DFT results

| formula | case | theory | remark | qB(reacting O, TS) from Bader charge analysis [e] | qB(reacting Mo, TS) from Bader charge analysis [e] | qB(reacting C, TS) from Bader charge analysis [e] |
|---|---|---|---|---|---|---|
| amorphous SiO2 with 4.1×10¹⁴ OH/cm² | reaction Mo(CO)6 → Mo(CO)5* + CO at a full inhibitor layer of HCOOH (bound by HCOOH + OH* → CHO2* + H2O; 4.1 per nm²), less one molecule per cell,, 1.45 nm² cell | r2SCAN+rVV10 | one patch of a glass that a learned potential made; the slab has a lower form | -1.50 | 1.42 | 1.17 |